Simulation summary

r2SCAN meta-GGA run on (100) ZrAg3 surface (I4/mmm, tetragonal) finished: work function = 4.1 eV
r2SCAN meta-GGA run on (01-12) Pt3Au3Zn2Al4 surface (P-3m1, trigonal) finished: work function = 4.6 eV
r²SCAN+rVV10 run on (001) CeNi3 surface (Pmma, orthorhombic), NSP calculation finished: work function = 3.6 eV
r2SCAN meta-GGA run on (011) WFeAl2Si2 surface (F222, orthorhombic), NSP calculation finished: work function = 4.5 eV
r2SCAN meta-GGA run on Ti2CuAl3 (R-3m), (11-20) surface finished: work function = 4.5 eV
r2SCAN meta-GGA run on (0001) Sc4Co7Ge surface (P-3m1, trigonal) finished: work function = 3.3 eV
DFT-LDA run on Ti2Ni4Pd5Al (P4/mmm), (113) surface, no spin finished: work function = 5.2 eV
rev-vdW-DF2 run on (001) Mo2Te3 surface (P2_1/m, monoclinic) finished: work function = 4.3 eV